Simulation summary

Crystal  Space group  System  Theory  Remark  Result  observed
ScCsS2  P63/mmc  -  r2SCAN  -  frequency of the lowest Γ-point optical mode (negative values denote imaginary frequencies) 48.87 cm-1; mean electronic dielectric constant ε_∞ 5.318; n_avg (long-wavelength limit, mean over directions) 2.306; birefringence Δn (n_e − n_o) -0.198  -
Ga3In3Sb2P4  Cm  +1.6% biaxial strain in the (001) plane, other dimensions held  HSE06  -  calculated E_g^dir 0.624 eV  -
MgHfGa6  P4/mmm  -  PBEsol  -  resistivity ρ at 300 K 19.5 μΩ cm  -
antiperovskite La3InN  Pm-3m  -  HISS  -  average DOS within approximately ±0.4 eV of the Fermi level 0.359 states/eV per atom; maximum zone-centre phonon frequency ω_max of the modelled cell 345.4 cm-1  -
phenacite-type Ge3N4  -  -  evGW0@r2SCAN  -  calculated E_gap 4.27 eV  -
AlAsSiSe  P3m1  -  optB88-vdW  -  elastic stiffness c13 13.19 GPa; elastic stiffness c33 30.68 GPa; elastic stiffness c44 8.85 GPa; isotropic Poisson ratio (VRH) 0.248  -
MoSeTe  Pm  -  r2SCAN+D3(BJ)  -  enthalpy of formation -0.51 eV/atom  -
VNbF6  I4/mmm  +1.5% biaxial strain in the (001) plane  PBEsol  -  unit cell dimension a 5.727 Å; c 7.897 Å; mass density 3.306 g/cc; mean nearest-neighbour (NN) spacing 1.998 Å; d_min(F–first shell) 1.972 Å; longest F–neighbour distance in the first coordination sphere 2.027 Å  -
delta1-MoN  -  +1.5% shear strain between [1-100] and [11-20]  HSE06  -  calculated E_gap 0.00 eV  unstrained MoN (hexagonal, ordered, P63mc): band gap 0 eV (a metal, no gap)
NaAgF6  R-3  -  SevenNet-l3i5 (machine-learned potential)  -  G_H 4.71 GPa; aggregate Young's modulus Y (VRH) 12.22 GPa; elastic stiffness c11 15.05 GPa; elastic stiffness c12 2.81 GPa; elastic stiffness c13 9.07 GPa; elastic stiffness c33 28.01 GPa  -
Al2Se2Te  Immm  -  LDA  -  enthalpy of formation -0.58 eV/atom  -
PtWTa6  I4/mmm  -  PBEsol  without LO-TO splitting  top zone-centre optical mode 194 cm-1  -
SnZnCu2Se2S2  P-421m  2 + 2 superlattice  PBEsol  -  bulk elastic modulus 72 GPa  -
ordered CdSnAs0.5Sb1.5  C2  +3% uniaxial strain along [100], other dimensions held  PBEsol  without LO-TO splitting  top zone-centre optical mode 193 cm-1  -
BaCaZn2Si2  P-3m1  on the lattice of BaCaZn2Ge2  HSE06  -  frequency of the lowest Γ-point optical mode (negative values denote imaginary frequencies) 81.69 cm-1  -
Au3Ta  Pmmm  -  r2SCAN  -  calculated E_gap 0.00 eV  -